DFT results

DFT (r2SCAN) predicts that BaCa2Si2 (P2_1/m) has an ε2 at 0.5 eV excluding the intraband (Drude) term of 9.5, an ε2 at 0.75 eV excluding the intraband (Drude) term of 3.7, an ε2 at 1 eV excluding the intraband (Drude) term of 3.5, an ε2 at 1.25 eV excluding the intraband (Drude) term of 5.4, an ε2 at 1.5 eV excluding the intraband (Drude) term of 8.5 and an ε2 at 2 eV excluding the intraband (Drude) term of 13.